Relaxed structures from a DFT study of these cases:
- a 2-atom Re cluster on bare NiAl(110)
- a single Re adatom on bare NiAl(110)
- a 3-atom Re cluster on bare NiAl(110)
- a 4-atom Re cluster on bare NiAl(110)
- a 5-atom Re cluster on bare NiAl(110)
- a 6-atom Re cluster on bare NiAl(110)

They can include metastable forms and reference structures, such as a clean host or a free molecule. Learned potentials proposed many of the starting structures, and made any amorphous part.

A slab (Al32Ni32Re, net moment 1.5 μB), relaxed in r2SCAN+rVV10 with the first 32 atoms held:
65
Lattice="11.4299 0 0 -5.7149 8.0822 0 0 0 24.6" pbc="T T F"
Al 1.429 0 2
Al 4.286 0 2
Al 7.144 0 2
Al 10.001 0 2
Ni 0 2.021 2
Ni 2.858 2.021 2
Ni 5.715 2.021 2
Ni 8.572 2.021 2
Al -1.429 4.041 2
Al 1.429 4.041 2
Al 4.286 4.041 2
Al 7.144 4.041 2
Ni -2.858 6.062 2
Ni 0 6.062 2
Ni 2.858 6.062 2
Ni 5.715 6.062 2
Ni 0 0 4.021
Ni 2.858 0 4.021
Ni 5.715 0 4.021
Ni 8.572 0 4.021
Al -1.429 2.021 4.021
Al 1.429 2.021 4.021
Al 4.286 2.021 4.021
Al 7.144 2.021 4.021
Ni -2.858 4.041 4.021
Ni 0 4.041 4.021
Ni 2.858 4.041 4.021
Ni 5.715 4.041 4.021
Al -4.286 6.062 4.021
Al -1.429 6.062 4.021
Al 1.429 6.062 4.021
Al 4.286 6.062 4.021
Al 1.429 0 6.007
Al 4.25 0 5.988
Al 10.038 0 5.988
Ni 0.005 2.031 6.009
Ni 2.853 2.031 6.009
Ni 5.717 1.999 6.046
Ni 8.57 1.999 6.046
Al -1.429 4.041 6.018
Al 4.286 4.041 6.018
Al 7.144 4.026 6.023
Al 1.429 4.056 6.023
Ni -2.862 6.051 6.009
Ni 0.002 6.083 6.046
Ni 2.855 6.083 6.047
Ni 5.72 6.051 6.009
Al 7.144 0 6.197
Ni 0.06 0 7.927
Ni 2.798 0 7.927
Ni -2.845 4.039 7.924
Ni -0.013 4.043 7.924
Ni 2.87 4.043 7.925
Ni 5.702 4.039 7.925
Ni 5.377 0 8.067
Ni 8.911 -0.001 8.066
Al 1.429 2.041 8.131
Al 7.144 2.083 8.141
Al 1.429 6 8.142
Al 7.144 6.041 8.131
Al -1.377 2.063 8.157
Al 4.235 2.063 8.157
Al -1.48 6.019 8.158
Al 4.338 6.019 8.158
Re 7.144 0 9.542

A slab (Al32Ni32Re, net moment 0.6 μB), relaxed in RPBE with the first 32 atoms held:
65
Lattice="11.4299 0 0 -5.7149 8.0822 0 0 0 24.6" pbc="T T F"
Al 1.429 0 2
Al 4.286 0 2
Al 7.144 0 2
Al 10.001 0 2
Ni 0 2.021 2
Ni 2.858 2.021 2
Ni 5.715 2.021 2
Ni 8.572 2.021 2
Al -1.429 4.041 2
Al 1.429 4.041 2
Al 4.286 4.041 2
Al 7.144 4.041 2
Ni -2.858 6.062 2
Ni 0 6.062 2
Ni 2.858 6.062 2
Ni 5.715 6.062 2
Ni 0 0 4.021
Ni 2.858 0 4.021
Ni 5.715 0 4.021
Ni 8.572 0 4.021
Al -1.429 2.021 4.021
Al 1.429 2.021 4.021
Al 4.286 2.021 4.021
Al 7.144 2.021 4.021
Ni -2.858 4.041 4.021
Ni 0 4.041 4.021
Ni 2.858 4.041 4.021
Ni 5.715 4.041 4.021
Al -4.286 6.062 4.021
Al -1.429 6.062 4.021
Al 1.429 6.062 4.021
Al 4.286 6.062 4.021
Al 1.429 0 6.085
Al 4.256 0 6.075
Al 10.031 0 6.075
Ni 0.006 2.034 6.078
Ni 2.852 2.034 6.078
Ni 5.722 2.001 6.12
Ni 8.566 2.001 6.12
Al -1.429 4.041 6.097
Al 4.286 4.041 6.097
Al 7.144 4.024 6.099
Al 1.429 4.059 6.099
Ni -2.863 6.048 6.078
Ni 5.721 6.048 6.078
Ni 0.007 6.081 6.12
Ni 2.851 6.081 6.12
Al 7.144 0 6.272
Ni 0.067 0 8.077
Ni 2.791 0 8.077
Ni 5.709 4.025 8.073
Ni 8.578 4.025 8.073
Ni -0.006 4.058 8.072
Ni 2.863 4.058 8.073
Ni 5.382 0 8.255
Ni 8.905 0 8.255
Al 1.429 2.047 8.295
Al -1.365 2.067 8.316
Al 4.223 2.067 8.316
Al 7.144 2.051 8.3
Al -1.492 6.015 8.316
Al 1.429 6.032 8.3
Al 4.35 6.015 8.316
Al 7.144 6.036 8.295
Re 7.144 0 9.748

A slab (Al32Ni32Re2, net moment 2.5 μB), relaxed in r2SCAN+rVV10 with the first 32 atoms held:
66
Lattice="11.4299 0 0 -5.7149 8.0822 0 0 0 24.6" pbc="T T F"
Al 1.429 0 2
Al 4.286 0 2
Al 7.144 0 2
Al 10.001 0 2
Ni 0 2.021 2
Ni 2.858 2.021 2
Ni 5.715 2.021 2
Ni 8.572 2.021 2
Al -1.429 4.041 2
Al 1.429 4.041 2
Al 4.286 4.041 2
Al 7.144 4.041 2
Ni -2.858 6.062 2
Ni 0 6.062 2
Ni 2.858 6.062 2
Ni 5.715 6.062 2
Ni 0 0 4.021
Ni 2.858 0 4.021
Ni 5.715 0 4.021
Ni 8.572 0 4.021
Al -1.429 2.021 4.021
Al 1.429 2.021 4.021
Al 4.286 2.021 4.021
Al 7.144 2.021 4.021
Ni -2.858 4.041 4.021
Ni 0 4.041 4.021
Ni 2.858 4.041 4.021
Ni 5.715 4.041 4.021
Al -4.286 6.062 4.021
Al -1.429 6.062 4.021
Al 1.429 6.062 4.021
Al 4.286 6.062 4.021
Al 4.262 0.003 6.046
Ni 0.01 2.031 6.003
Ni 2.82 2.039 5.985
Ni 5.716 2.011 6.024
Ni 8.609 2.011 6.002
Al -1.409 4.053 6.007
Al 1.423 4.077 6.023
Ni -2.879 6.044 6.008
Ni 5.72 6.035 6.016
Al -4.293 8.071 6.012
Al 4.337 8.072 5.983
Al 7.134 0 6.14
Al 4.289 4.044 6.076
Al 7.125 4.031 6.055
Ni -0.004 6.102 6.071
Ni 2.859 6.095 6.075
Ni -2.781 4.067 7.903
Ni 0.001 4.06 7.932
Ni -2.965 8.04 7.945
Ni -5.675 8.056 7.936
Ni 8.864 0.016 7.998
Al 4.099 2.026 8.027
Al 7.321 2.071 8.011
Ni 2.781 4.074 7.952
Al 1.391 2.026 8.143
Ni 5.713 3.913 8.102
Al -1.485 6.031 8.145
Al -1.348 2.059 8.164
Al 4.327 5.993 8.174
Al 7.112 6 8.15
Al 1.38 6.09 8.184
Ni -0.292 8.063 8.182
Re 7.292 0.147 9.74
Re 5.76 1.805 9.904

A slab (Al32Ni32Re2, net moment 2.3 μB), relaxed in r2SCAN+rVV10 with the first 32 atoms held:
66
Lattice="11.4299 0 0 -5.7149 8.0822 0 0 0 24.6" pbc="T T F"
Al 1.429 0 2
Al 4.286 0 2
Al 7.144 0 2
Al 10.001 0 2
Ni 0 2.021 2
Ni 2.858 2.021 2
Ni 5.715 2.021 2
Ni 8.572 2.021 2
Al -1.429 4.041 2
Al 1.429 4.041 2
Al 4.286 4.041 2
Al 7.144 4.041 2
Ni -2.858 6.062 2
Ni 0 6.062 2
Ni 2.858 6.062 2
Ni 5.715 6.062 2
Ni 0 0 4.021
Ni 2.858 0 4.021
Ni 5.715 0 4.021
Ni 8.572 0 4.021
Al -1.429 2.021 4.021
Al 1.429 2.021 4.021
Al 4.286 2.021 4.021
Al 7.144 2.021 4.021
Ni -2.858 4.041 4.021
Ni 0 4.041 4.021
Ni 2.858 4.041 4.021
Ni 5.715 4.041 4.021
Al -4.286 6.062 4.021
Al -1.429 6.062 4.021
Al 1.429 6.062 4.021
Al 4.286 6.062 4.021
Al 4.262 0.003 6.045
Ni 0.009 2.031 6.002
Ni 2.818 2.039 5.983
Ni 5.716 2.011 6.022
Ni 8.61 2.011 6
Al -1.409 4.053 6.006
Al 1.422 4.078 6.022
Ni -2.879 6.044 6.007
Ni 5.72 6.035 6.016
Al -4.293 8.071 6.011
Al 4.337 8.072 5.983
Al 7.134 0.002 6.141
Al 4.289 4.044 6.075
Al 7.126 4.031 6.055
Ni -0.004 6.103 6.069
Ni 2.858 6.096 6.073
Ni -2.779 4.068 7.902
Ni 0.001 4.06 7.932
Ni -2.966 8.041 7.943
Ni -5.674 8.056 7.934
Ni 8.865 0.015 8
Al 4.098 2.027 8.025
Al 7.324 2.073 8.009
Ni 2.78 4.077 7.952
Al 1.39 2.027 8.14
Ni 5.712 3.914 8.101
Al -1.485 6.032 8.143
Al 7.114 6.001 8.148
Al -1.347 2.059 8.161
Al 4.329 5.995 8.17
Al 1.377 6.091 8.181
Ni -0.295 8.065 8.182
Re 7.291 0.15 9.74
Re 5.761 1.812 9.902

A slab (Al32Ni32Re2, net moment 1.2 μB), relaxed in r2SCAN+rVV10 with the first 32 atoms held:
66
Lattice="11.4299 0 0 -5.7149 8.0822 0 0 0 24.6" pbc="T T F"
Al 1.429 0 2
Al 4.286 0 2
Al 7.144 0 2
Al 10.001 0 2
Ni 0 2.021 2
Ni 2.858 2.021 2
Ni 5.715 2.021 2
Ni 8.572 2.021 2
Al -1.429 4.041 2
Al 1.429 4.041 2
Al 4.286 4.041 2
Al 7.144 4.041 2
Ni -2.858 6.062 2
Ni 0 6.062 2
Ni 2.858 6.062 2
Ni 5.715 6.062 2
Ni 0 0 4.021
Ni 2.858 0 4.021
Ni 5.715 0 4.021
Ni 8.572 0 4.021
Al -1.429 2.021 4.021
Al 1.429 2.021 4.021
Al 4.286 2.021 4.021
Al 7.144 2.021 4.021
Ni -2.858 4.041 4.021
Ni 0 4.041 4.021
Ni 2.858 4.041 4.021
Ni 5.715 4.041 4.021
Al -4.286 6.062 4.021
Al -1.429 6.062 4.021
Al 1.429 6.062 4.021
Al 4.286 6.062 4.021
Al 1.424 0.008 6.033
Al 10.005 0.01 6.032
Ni 2.857 2.016 6.036
Ni 5.714 2.017 6.018
Ni 8.572 2.018 6.037
Al -1.49 4.042 5.984
Al 1.492 4.041 5.97
Al 4.296 4.041 6.041
Al 7.13 4.042 6.04
Ni -2.858 6.065 6.037
Ni 2.857 6.067 6.036
Ni 5.713 6.066 6.018
Al -1.425 8.073 6.032
Al 1.425 8.075 6.033
Ni 0.001 2.041 6.068
Ni 0.001 6.042 6.068
Ni 0.02 4.042 7.749
Ni 5.714 0.012 7.942
Ni 8.573 0.002 7.936
Ni -2.857 8.081 7.936
Ni 5.713 8.071 7.942
Ni 2.858 4.041 8.005
Ni 5.71 4.042 7.957
Ni 8.55 4.042 8.008
Al 4.287 2.019 8.133
Al 7.138 2.018 8.134
Al 4.287 6.064 8.134
Al 7.138 6.065 8.134
Al 1.442 1.96 8.229
Al 9.989 1.968 8.223
Al -1.44 6.116 8.222
Al 1.442 6.123 8.231
Re -1.129 4.043 9.852
Re 1.111 4.04 9.863

A slab (Al32Ni32Re2, net moment 1.9 μB), relaxed in RPBE with the first 32 atoms held:
66
Lattice="11.4299 0 0 -5.7149 8.0822 0 0 0 24.6" pbc="T T F"
Al 1.429 0 2
Al 4.286 0 2
Al 7.144 0 2
Al 10.001 0 2
Ni 0 2.021 2
Ni 2.858 2.021 2
Ni 5.715 2.021 2
Ni 8.572 2.021 2
Al -1.429 4.041 2
Al 1.429 4.041 2
Al 4.286 4.041 2
Al 7.144 4.041 2
Ni -2.858 6.062 2
Ni 0 6.062 2
Ni 2.858 6.062 2
Ni 5.715 6.062 2
Ni 0 0 4.021
Ni 2.858 0 4.021
Ni 5.715 0 4.021
Ni 8.572 0 4.021
Al -1.429 2.021 4.021
Al 1.429 2.021 4.021
Al 4.286 2.021 4.021
Al 7.144 2.021 4.021
Ni -2.858 4.041 4.021
Ni 0 4.041 4.021
Ni 2.858 4.041 4.021
Ni 5.715 4.041 4.021
Al -4.286 6.062 4.021
Al -1.429 6.062 4.021
Al 1.429 6.062 4.021
Al 4.286 6.062 4.021
Ni 2.833 2.043 6.048
Al 4.273 0.004 6.142
Ni 0.01 2.038 6.07
Ni 5.713 2.022 6.065
Ni 8.591 2.014 6.073
Al 7.122 4.038 6.135
Al -1.415 4.053 6.086
Al 1.426 4.079 6.101
Ni -2.877 6.048 6.069
Ni 5.72 6.048 6.073
Ni -0.002 6.099 6.142
Ni 2.854 6.101 6.147
Al -4.289 8.079 6.09
Al 4.329 8.08 6.064
Al 7.127 0.004 6.2
Al 4.29 4.054 6.165
Ni 8.839 0.017 8.143
Al 7.291 2.043 8.134
Ni -2.799 4.059 8.051
Ni 0.008 4.072 8.081
Ni 2.777 4.092 8.113
Ni -5.672 8.067 8.079
Ni -2.966 8.052 8.096
Al 4.117 2.036 8.16
Al 1.391 2.036 8.294
Al -1.349 2.065 8.316
Ni 5.72 3.933 8.299
Al -1.495 6.029 8.285
Al 4.335 6.006 8.314
Al 7.113 6.011 8.296
Al 1.376 6.125 8.342
Ni -0.301 8.062 8.396
Re 7.306 0.196 9.986
Re 5.768 1.858 10.117

A slab (Al32Ni32Re3, net moment 3.1 μB), relaxed in r2SCAN+rVV10 with the first 32 atoms held:
67
Lattice="11.4299 0 0 -5.7149 8.0822 0 0 0 24.6" pbc="T T F"
Al 1.429 0 2
Al 4.286 0 2
Al 7.144 0 2
Al 10.001 0 2
Ni 0 2.021 2
Ni 2.858 2.021 2
Ni 5.715 2.021 2
Ni 8.572 2.021 2
Al -1.429 4.041 2
Al 1.429 4.041 2
Al 4.286 4.041 2
Al 7.144 4.041 2
Ni -2.858 6.062 2
Ni 0 6.062 2
Ni 2.858 6.062 2
Ni 5.715 6.062 2
Ni 0 0 4.021
Ni 2.858 0 4.021
Ni 5.715 0 4.021
Ni 8.572 0 4.021
Al -1.429 2.021 4.021
Al 1.429 2.021 4.021
Al 4.286 2.021 4.021
Al 7.144 2.021 4.021
Ni -2.858 4.041 4.021
Ni 0 4.041 4.021
Ni 2.858 4.041 4.021
Ni 5.715 4.041 4.021
Al -4.286 6.062 4.021
Al -1.429 6.062 4.021
Al 1.429 6.062 4.021
Al 4.286 6.062 4.021
Al 7.128 0.009 6.033
Al 10.024 0.005 6.011
Ni 0.004 2.025 6.032
Ni 5.716 2.023 6.044
Ni 8.57 2.027 6.038
Al 1.432 4.038 6.048
Al 4.284 4.03 6.049
Al 7.154 4.043 6.029
Al -1.437 4.052 6.04
Ni -2.863 6.083 6.035
Ni -0.021 6.071 6.02
Ni 2.864 6.069 6.025
Ni 5.73 6.06 6.022
Al 1.42 0.013 6.071
Al 4.28 0.017 6.054
Ni 2.852 2.036 6.051
Ni 8.632 0.201 7.917
Ni 5.776 4.022 7.941
Ni 2.853 0.014 7.971
Ni -0.031 4.042 7.956
Ni -2.867 4.074 7.965
Al 1.37 6.02 8.012
Al 4.363 5.992 8.037
Ni 5.716 0.02 8.056
Ni 11.356 0.028 8.07
Ni 2.855 4.048 8.07
Al 1.425 2.026 8.175
Al 4.289 2.033 8.176
Al -1.409 2.109 8.179
Al 7.135 2.059 8.22
Al -4.285 6.085 8.164
Al -1.438 6.077 8.166
Re 3.961 7.571 10.027
Re 1.574 7.675 9.958
Re 2.846 5.56 10.107

A slab (Al32Ni32Re3, net moment 2.7 μB), relaxed in r2SCAN+rVV10 with the first 32 atoms held:
67
Lattice="11.4299 0 0 -5.7149 8.0822 0 0 0 24.6" pbc="T T F"
Al 1.429 0 2
Al 4.286 0 2
Al 7.144 0 2
Al 10.001 0 2
Ni 0 2.021 2
Ni 2.858 2.021 2
Ni 5.715 2.021 2
Ni 8.572 2.021 2
Al -1.429 4.041 2
Al 1.429 4.041 2
Al 4.286 4.041 2
Al 7.144 4.041 2
Ni -2.858 6.062 2
Ni 0 6.062 2
Ni 2.858 6.062 2
Ni 5.715 6.062 2
Ni 0 0 4.021
Ni 2.858 0 4.021
Ni 5.715 0 4.021
Ni 8.572 0 4.021
Al -1.429 2.021 4.021
Al 1.429 2.021 4.021
Al 4.286 2.021 4.021
Al 7.144 2.021 4.021
Ni -2.858 4.041 4.021
Ni 0 4.041 4.021
Ni 2.858 4.041 4.021
Ni 5.715 4.041 4.021
Al -4.286 6.062 4.021
Al -1.429 6.062 4.021
Al 1.429 6.062 4.021
Al 4.286 6.062 4.021
Al 1.444 0.003 6.035
Al 4.286 0.012 6.043
Al 7.126 0.007 6.03
Al 10.001 0.023 6.04
Al -1.428 4.029 6.043
Al 1.412 4.038 6.033
Al 4.287 4.019 6.04
Al 7.16 4.035 6.033
Ni -2.85 6.062 6.035
Ni -0.007 6.062 6.035
Ni 2.807 6.065 5.984
Ni 5.765 6.059 5.982
Ni 0 2.009 6.053
Ni 2.858 2.033 6.052
Ni 5.713 2.034 6.057
Ni 8.573 2.008 6.056
Al 4.289 6.062 7.808
Ni 0.068 0.034 8.034
Ni 8.497 0.03 8.026
Ni -0.014 4.046 7.959
Ni 2.785 4.006 8.03
Ni 5.785 4.014 8.03
Ni -2.841 4.051 7.957
Ni -2.842 8.078 7.959
Ni -0.015 8.074 7.957
Al -1.434 2.03 8.222
Al 1.429 2.02 8.171
Al 4.291 2.012 8.222
Al 7.144 2.023 8.174
Al -1.427 6.062 8.163
Al 1.448 6.061 8.208
Al 7.129 6.063 8.203
Re 4.284 4.665 9.861
Re 4.269 7.46 9.86
Re 4.286 6.063 11.635

A slab (Al32Ni32Re3, net moment 2.9 μB), relaxed in r2SCAN+rVV10 with the first 32 atoms held:
67
Lattice="11.4299 0 0 -5.7149 8.0822 0 0 0 24.6" pbc="T T F"
Al 1.429 0 2
Al 4.286 0 2
Al 7.144 0 2
Al 10.001 0 2
Ni 0 2.021 2
Ni 2.858 2.021 2
Ni 5.715 2.021 2
Ni 8.572 2.021 2
Al -1.429 4.041 2
Al 1.429 4.041 2
Al 4.286 4.041 2
Al 7.144 4.041 2
Ni -2.858 6.062 2
Ni 0 6.062 2
Ni 2.858 6.062 2
Ni 5.715 6.062 2
Ni 0 0 4.021
Ni 2.858 0 4.021
Ni 5.715 0 4.021
Ni 8.572 0 4.021
Al -1.429 2.021 4.021
Al 1.429 2.021 4.021
Al 4.286 2.021 4.021
Al 7.144 2.021 4.021
Ni -2.858 4.041 4.021
Ni 0 4.041 4.021
Ni 2.858 4.041 4.021
Ni 5.715 4.041 4.021
Al -4.286 6.062 4.021
Al -1.429 6.062 4.021
Al 1.429 6.062 4.021
Al 4.286 6.062 4.021
Al 4.299 0.004 6.04
Al 7.119 0.014 6.008
Al 10.023 0.02 6.038
Ni -0.006 2.007 6.038
Ni 2.854 2.014 6.028
Ni 5.708 2.034 6.038
Ni 8.569 2.029 6.028
Al -1.416 4.038 6.04
Al 1.404 4.027 6.008
Al 4.308 4.022 6.038
Ni -2.828 6.062 6.008
Ni 2.786 6.062 5.989
Ni 5.747 6.062 5.953
Al 1.412 0.004 6.095
Al 7.126 4.038 6.095
Ni 0.022 6.062 6.057
Al 4.266 6.062 7.792
Ni 8.514 0.121 7.913
Ni 2.798 3.922 7.913
Ni 5.74 0.005 7.958
Ni -2.782 4.044 7.958
Ni 0.026 4.036 7.958
Al -4.183 6.062 8.013
Ni -2.783 8.079 7.958
Al -1.415 2.039 8.18
Al 1.416 1.959 8.157
Al 4.299 2.002 8.179
Al 7.13 2.082 8.155
Ni 5.667 4.073 8.223
Al -1.374 6.062 8.161
Ni 5.668 8.05 8.223
Al 1.498 6.062 8.332
Re 3.541 4.894 9.95
Re 5.631 6.06 9.999
Re 3.544 7.233 9.95

A slab (Al32Ni32Re3, net moment 3.3 μB), relaxed in r2SCAN+rVV10 with the first 32 atoms held:
67
Lattice="11.4299 0 0 -5.7149 8.0822 0 0 0 24.6" pbc="T T F"
Al 1.429 0 2
Al 4.286 0 2
Al 7.144 0 2
Al 10.001 0 2
Ni 0 2.021 2
Ni 2.858 2.021 2
Ni 5.715 2.021 2
Ni 8.572 2.021 2
Al -1.429 4.041 2
Al 1.429 4.041 2
Al 4.286 4.041 2
Al 7.144 4.041 2
Ni -2.858 6.062 2
Ni 0 6.062 2
Ni 2.858 6.062 2
Ni 5.715 6.062 2
Ni 0 0 4.021
Ni 2.858 0 4.021
Ni 5.715 0 4.021
Ni 8.572 0 4.021
Al -1.429 2.021 4.021
Al 1.429 2.021 4.021
Al 4.286 2.021 4.021
Al 7.144 2.021 4.021
Ni -2.858 4.041 4.021
Ni 0 4.041 4.021
Ni 2.858 4.041 4.021
Ni 5.715 4.041 4.021
Al -4.286 6.062 4.021
Al -1.429 6.062 4.021
Al 1.429 6.062 4.021
Al 4.286 6.062 4.021
Al 7.13 0.011 6.023
Al 10.019 0.006 6.01
Ni -0.004 2.024 6.027
Ni 2.853 2.037 6.042
Ni 5.719 2.025 6.025
Ni 8.573 2.032 6.025
Al 1.428 4.036 6.041
Al 4.285 4.033 6.042
Al 7.156 4.049 6.025
Al -1.437 4.055 6.03
Ni -2.858 6.088 6.024
Ni -0.016 6.071 6.006
Ni 2.857 6.069 6.007
Ni 5.731 6.067 6.011
Al 1.421 0.017 6.064
Al 4.286 0.019 6.056
Ni 8.602 0.223 7.914
Ni -0.04 4.045 7.937
Ni 5.771 4.03 7.926
Ni 2.858 0.018 7.956
Ni 5.747 0.035 8.048
Ni -2.863 4.086 7.95
Al 1.362 6.019 8.001
Al 4.358 6 8.007
Ni 11.357 0.031 8.055
Ni 2.856 4.052 8.051
Al -4.283 6.093 8.142
Al -1.432 6.088 8.148
Al 1.421 2.029 8.157
Al 4.289 2.035 8.156
Al -1.41 2.111 8.175
Al 7.136 2.086 8.201
Re 4.01 7.569 9.999
Re 1.604 7.656 9.959
Re 2.855 5.573 10.09

A slab (Al32Ni32Re3, net moment 2.3 μB), relaxed in r2SCAN+rVV10 with the first 32 atoms held:
67
Lattice="11.4299 0 0 -5.7149 8.0822 0 0 0 24.6" pbc="T T F"
Al 1.429 0 2
Al 4.286 0 2
Al 7.144 0 2
Al 10.001 0 2
Ni 0 2.021 2
Ni 2.858 2.021 2
Ni 5.715 2.021 2
Ni 8.572 2.021 2
Al -1.429 4.041 2
Al 1.429 4.041 2
Al 4.286 4.041 2
Al 7.144 4.041 2
Ni -2.858 6.062 2
Ni 0 6.062 2
Ni 2.858 6.062 2
Ni 5.715 6.062 2
Ni 0 0 4.021
Ni 2.858 0 4.021
Ni 5.715 0 4.021
Ni 8.572 0 4.021
Al -1.429 2.021 4.021
Al 1.429 2.021 4.021
Al 4.286 2.021 4.021
Al 7.144 2.021 4.021
Ni -2.858 4.041 4.021
Ni 0 4.041 4.021
Ni 2.858 4.041 4.021
Ni 5.715 4.041 4.021
Al -4.286 6.062 4.021
Al -1.429 6.062 4.021
Al 1.429 6.062 4.021
Al 4.286 6.062 4.021
Al 1.448 0.005 6.03
Al 4.286 0.015 6.039
Al 7.123 0.005 6.028
Al 10.002 0.021 6.039
Al -1.429 4.027 6.039
Al 1.409 4.037 6.028
Al 4.286 4.021 6.04
Al 7.164 4.037 6.03
Ni -2.847 6.062 6.028
Ni -0.01 6.062 6.028
Ni 2.805 6.063 5.981
Ni 5.768 6.061 5.98
Ni 0 2.006 6.051
Ni 2.858 2.037 6.052
Ni 5.714 2.037 6.052
Ni 8.573 2.005 6.052
Al 4.288 6.062 7.802
Ni 0.076 0.027 8.022
Ni 8.493 0.027 8.018
Ni -2.836 4.043 7.953
Ni -0.019 4.043 7.953
Ni 2.779 4.014 8.019
Ni 5.791 4.016 8.022
Ni -2.836 8.081 7.953
Ni -0.02 8.081 7.953
Al -1.428 2.024 8.222
Al 1.429 2.02 8.164
Al 4.286 2.018 8.222
Al 7.144 2.022 8.163
Al -1.428 6.062 8.153
Al 1.433 6.062 8.184
Al 7.142 6.062 8.181
Re 4.28 4.66 9.849
Re 4.28 7.465 9.849
Re 4.293 6.063 11.622

A slab (Al32Ni32Re3, net moment 2.3 μB), relaxed in RPBE with the first 32 atoms held:
67
Lattice="11.4299 0 0 -5.7149 8.0822 0 0 0 24.6" pbc="T T F"
Al 1.429 0 2
Al 4.286 0 2
Al 7.144 0 2
Al 10.001 0 2
Ni 0 2.021 2
Ni 2.858 2.021 2
Ni 5.715 2.021 2
Ni 8.572 2.021 2
Al -1.429 4.041 2
Al 1.429 4.041 2
Al 4.286 4.041 2
Al 7.144 4.041 2
Ni -2.858 6.062 2
Ni 0 6.062 2
Ni 2.858 6.062 2
Ni 5.715 6.062 2
Ni 0 0 4.021
Ni 2.858 0 4.021
Ni 5.715 0 4.021
Ni 8.572 0 4.021
Al -1.429 2.021 4.021
Al 1.429 2.021 4.021
Al 4.286 2.021 4.021
Al 7.144 2.021 4.021
Ni -2.858 4.041 4.021
Ni 0 4.041 4.021
Ni 2.858 4.041 4.021
Ni 5.715 4.041 4.021
Al -4.286 6.062 4.021
Al -1.429 6.062 4.021
Al 1.429 6.062 4.021
Al 4.286 6.062 4.021
Ni 5.738 6.062 6.01
Al 4.294 0.002 6.122
Al 7.123 0.011 6.081
Al 10.024 0.018 6.119
Ni -0.006 2.014 6.104
Ni 2.857 2.017 6.101
Ni 5.709 2.028 6.104
Ni 8.572 2.024 6.101
Al -1.421 4.04 6.122
Al 1.408 4.031 6.081
Al 4.309 4.024 6.119
Ni -2.84 6.062 6.072
Ni 0.016 6.062 6.118
Ni 2.805 6.062 6.073
Al 1.411 0.008 6.18
Al 7.126 4.034 6.181
Al 4.285 6.062 7.949
Ni 8.511 0.102 8.055
Ni 2.796 3.939 8.055
Ni -2.787 4.043 8.117
Ni 0.032 4.045 8.105
Al -4.194 6.062 8.14
Ni -2.786 8.081 8.117
Ni 0.032 8.078 8.105
Al -1.411 2.037 8.336
Al 1.418 1.967 8.308
Al 4.304 2.005 8.337
Al 7.133 2.074 8.308
Al -1.371 6.062 8.316
Ni 5.688 4.057 8.45
Ni 5.688 8.067 8.45
Al 1.497 6.062 8.577
Re 3.57 4.879 10.151
Re 5.675 6.062 10.208
Re 3.57 7.245 10.152

A slab (Al32Ni32Re3, net moment 0.9 μB), relaxed in RPBE with the first 32 atoms held:
67
Lattice="11.4299 0 0 -5.7149 8.0822 0 0 0 24.6" pbc="T T F"
Al 1.429 0 2
Al 4.286 0 2
Al 7.144 0 2
Al 10.001 0 2
Ni 0 2.021 2
Ni 2.858 2.021 2
Ni 5.715 2.021 2
Ni 8.572 2.021 2
Al -1.429 4.041 2
Al 1.429 4.041 2
Al 4.286 4.041 2
Al 7.144 4.041 2
Ni -2.858 6.062 2
Ni 0 6.062 2
Ni 2.858 6.062 2
Ni 5.715 6.062 2
Ni 0 0 4.021
Ni 2.858 0 4.021
Ni 5.715 0 4.021
Ni 8.572 0 4.021
Al -1.429 2.021 4.021
Al 1.429 2.021 4.021
Al 4.286 2.021 4.021
Al 7.144 2.021 4.021
Ni -2.858 4.041 4.021
Ni 0 4.041 4.021
Ni 2.858 4.041 4.021
Ni 5.715 4.041 4.021
Al -4.286 6.062 4.021
Al -1.429 6.062 4.021
Al 1.429 6.062 4.021
Al 4.286 6.062 4.021
Ni 2.819 6.062 6.044
Ni 5.753 6.062 6.043
Al 1.442 0.002 6.114
Al 4.286 0.016 6.118
Al 7.13 0.002 6.112
Al 10.001 0.022 6.119
Ni 0.001 2.008 6.126
Ni 2.856 2.034 6.126
Ni 5.716 2.034 6.127
Ni 8.571 2.008 6.126
Al -1.429 4.026 6.118
Al 1.415 4.04 6.112
Al 4.286 4.02 6.119
Al 7.157 4.04 6.114
Ni -2.846 6.062 6.092
Ni -0.011 6.062 6.093
Al 4.287 6.062 7.926
Ni -2.833 4.043 8.105
Ni -0.023 4.043 8.105
Ni -2.834 8.081 8.105
Ni -0.023 8.081 8.105
Ni 0.082 0.034 8.2
Ni 8.488 0.034 8.197
Ni 2.773 4.008 8.197
Ni 5.797 4.008 8.201
Al 1.429 2.021 8.322
Al 7.144 2.021 8.322
Al -4.286 6.062 8.344
Al -1.428 6.062 8.31
Al 1.43 6.062 8.347
Al -1.429 2.02 8.393
Al 4.286 2.022 8.393
Re 4.282 4.718 10.034
Re 4.282 7.407 10.034
Re 4.301 6.062 11.866
